DFT results

We ran hybrid DFT (HSE06) on W substituting for Mo (WMo) (site 3 of 4) in Mo3Ta in P-1, No. 2 (substituted fraction x = 1/24) (remark: doubtful: it includes the strain energy of another functional's geometry) and found that its substitutional energy is 0.13 eV. We ran DFT (PBEsol) on Re substituting for Hf (ReHf) in B1 HfN (substituted fraction x = 1/16) and found that its substitutional energy is 4.86 eV. When Te substituting for As (TeAs) (site 2 of 2) in As4Ga7P3 in R3, No. 146 (substituted fraction x = 1/8) is calculated with DFT (PBEsol) (remark: doubtful), the substitutional energy is 1.08 eV. We ran DFT (PBEsol) on Zn substituting for In (ZnIn) (site 1 of 5) in As7GaIn7Sb in Cm, No. 8 (substituted fraction x = 1/14) and found that its substitutional energy is 0.43 eV. We ran DFT (PBEsol) on Tl substituting for Rb (Tl_Rb) in Cu2RbS4V in Ama2, No. 40 (substituted fraction x = 1/4) and found that its substitutional energy is 2.00 eV. We ran r²SCAN+D3(BJ) on Al substituting for Si (AlSi) (4-fold site) in Au4Ba2MgSi3 in P-4m2, No. 115 (substituted fraction x = 1/12) and found that its substitutional energy is -0.32 eV. When Al substituting for Ge (AlGe) (site 3 of 5) in Ge5S3SnTe3 in P1, No. 1 (substituted fraction x = 1/10) is calculated with PET-OMat-S (machine-learned potential), the substitutional energy is -0.56 eV. When Re substituting for In (ReIn) in delafossite CuInO2 in R-3m, No. 166 (substituted fraction x = 1/7) is calculated with r²SCAN-L (remark: doubtful: it includes the strain energy of another functional's geometry), the substitutional energy is 2.54 eV. We ran MACE-MPA-0 (machine-learned potential) on Br substituting for O (BrO) in Ba2IrO6Sc in Fm-3m, No. 225 (substituted fraction x = 1/18) and found that its substitutional energy is 3.45 eV. When Re substituting for Ga (ReGa) in GaN (substituted fraction x = 1/18) is calculated with DFT-LDA (remark: doubtful: it includes the strain energy of another functional's geometry), the substitutional energy is 5.09 eV. We ran DFT (r2SCAN) on Co substituting for Ta (CoTa) in beta-NOTa (substituted fraction x = 1/8) and found that its substitutional energy is 8.27 eV. When Se substituting for Sb (SeSb) (site 2 of 2) in AsGa6P3Sb2 in P3m1, No. 156 (substituted fraction x = 1/6) is calculated with DFT (PBEsol) (remark: doubtful), the substitutional energy is -0.48 eV. When Se substituting for O (SeO) in Cu2O2Sr in I4_1/amd, No. 141 (substituted fraction x = 1/20) is calculated with hybrid DFT (HSE06), the substitutional energy is 2.12 eV. When Zr substituting for Hf (ZrHf) in Hf4InSn in P4/mcc, No. 124 (substituted fraction x = 1/16) is calculated with hybrid DFT (HSE06) (remark: doubtful: it includes the strain energy of another functional's geometry), the substitutional energy is -0.22 eV. We ran DFT (r2SCAN) on Hf substituting for La (HfLa) in La2NiRu3 in R-3m, No. 166 (substituted fraction x = 1/8) and found that its substitutional energy is -0.07 eV. When Br substituting for Te (BrTe) in Te4Ti5 in I4/m, No. 87 (substituted fraction x = 1/12) is calculated with DFT (PBEsol), the substitutional energy is 0.32 eV. When Sn substituting for Zr (SnZr) in C4Hf4NZr in R3m, No. 160 (substituted fraction x = 1/4) is calculated with DFT (PBEsol), the substitutional energy is 5.72 eV. We ran DFT-LDA on S substituting for P (site 4 of 5) in In4Al4P5Sb3 in Pm (1 in 10) (remark: doubtful: it includes the strain energy of another functional's geometry) and found that its substitutional energy is -0.25 eV. When Bi substituting for Y in Y2HfN3 in I4/mmm (1 in 10) is calculated with r²SCAN+D3(BJ)-ATM+SOC, the substitutional energy is 6.76 eV. We ran DFT (r2SCAN) on S substituting for B in YRh3B2 in P6/mmm (1 in 12) and found that its substitutional energy is 0.00 eV. When Au substituting for Hg in HgZn3O4 in Pmn21 (1 in 4) is calculated with PET-OMat-S (machine-learned potential), the substitutional energy is 1.67 eV. When Al substituting for In (site 2 of 3) in Ba2AgZn3In4 in C222 (1 in 12) is calculated with DFT (PBEsol), the substitutional energy is 0.32 eV. When Zr substituting for Hg (ZrHg) in β-HgS in F-43m, No. 216 (substituted fraction x = 1/16) is calculated with hybrid DFT (HSE06) (remark: doubtful: it includes the strain energy of another functional's geometry), the substitutional energy is -1.89 eV. When Ag substituting for Nb (AgNb) in wolframite-type NbO4Sc in P2/c, No. 13 (substituted fraction x = 1/4) is calculated with MACE-MPA-0 (machine-learned potential), the substitutional energy is 12.00 eV. When Pb substituting for In in InSn in P-6m2 (1 in 18) is calculated with DFT (r2SCAN), the substitutional energy is 0.02 eV. When In substituting for Ag (InAg) (site 2 of 3) in Ag5Pd3 in Cmmm, No. 65 (substituted fraction x = 1/20) is calculated with MS-PBEl (remark: doubtful: it includes the strain energy of another functional's geometry), the substitutional energy is -1.38 eV. When Ta substituting for Zr (TaZr) (13-fold site) in Bi2RuZr6 in P31m, No. 157 (substituted fraction x = 1/18) is calculated with r²SCAN+SOC (remark: doubtful: it includes the strain energy of another functional's geometry), the substitutional energy is 1.52 eV. When C substituting for N (site 4 of 4) in Mo7RuN8 in P3m1 (1 in 16) is calculated with OFR2 (remark: doubtful: it includes the strain energy of another functional's geometry), the substitutional energy is 1.20 eV. We ran DFT (PBEsol) on As substituting for O (AsO) (site 4 of 5) in O7Sr2Ta2 in Cmcm, No. 63 (substituted fraction x = 1/28) and found that its substitutional energy is 6.59 eV. When Cd substituting for Zn (CdZn) in InLaZn in P6_3mc, No. 186 (substituted fraction x = 1/8) is calculated with MS0 (remark: doubtful: it includes the strain energy of another functional's geometry), the substitutional energy is -0.09 eV. When Al substituting for Cd (AlCd) in CdCu2SnTe4 in I-42m, No. 121 (substituted fraction x = 1/4) is calculated with DFT-LDA (remark: doubtful: it includes the strain energy of another functional's geometry), the substitutional energy is -0.11 eV. We ran DFT-LDA on N substituting for O (NO) (5-fold site) in BaMgNa2O8P2 in P-3, No. 147 (substituted fraction x = 1/24) (remark: doubtful: it includes the strain energy of another functional's geometry) and found that its substitutional energy is 5.60 eV.